PET-MAD-S 1.6 (machine-learned potential) predicts that K2NaGa3Te6 (C2/m) has a polycrystalline shear modulus in the Voigt-Reuss-Hill approximation of 12.14 GPa, a Hill-averaged Young's modulus of 32.18 GPa, a highest zone-center phonon frequency of the computed cell of 176.9 cm^-1, an isotropic Poisson ratio (VRH) of 0.325, a longitudinal acoustic velocity (polycrystalline average) of 3.075 km/s and a transverse acoustic velocity vT in polycrystalline form of 1.565 km/s. PBEsol gives Zr2Ti3VN8 (Cm) an atomic volume of 10.0 Å³/atom.